DFT results

At the r2SCAN level, the O_N substitutional at an N dangling-bond site with two Si and one Ga neighbour, near a Si₃N₄/polar-face GaN interface (GaN(0001)/a-Si₃N₄, Ga face, interface 1, distance 1.3 Å into a-Si₃N₄) (remark: one site in one model; not checked against measurements) shows a passivation reaction energy (negative = exothermic) with O₂ and N₂ molecules as reservoirs, E_F at mid-gap of GaN of -3.22 eV. According to HISS, O replacing a dangling-bond N atom whose three back-bonds go to Ga, near the Al₂SiO₅/GaN(0001) interface (interface 2 (Al₂SiO₅ on N-polar GaN(0001̄)), 1.3 Å into the GaN) (remark: one site in one model; not checked against measurements) has a passivation reaction energy (negative = exothermic) with O₂ and N₂ molecules as reservoirs, E_F at mid-gap of GaN of -4.23 eV. At the r2SCAN level, the O_N substitutional at a three-Ga-backed N dangling-bond site near a Si₃N₄/polar-face Al₀.₂₅Ga₀.₇₅N interface (interface 2 (Si₃N₄ on N-polar Al₀.₂₅Ga₀.₇₅N(0001̄)), 1.0 Å into the Al₀.₂₅Ga₀.₇₅N) (remark: one site in one model; not checked against measurements) shows a passivation reaction energy (negative = exothermic) with O₂ and N₂ molecules as reservoirs, E_F at mid-gap of Al₀.₂₅Ga₀.₇₅N of -3.83 eV.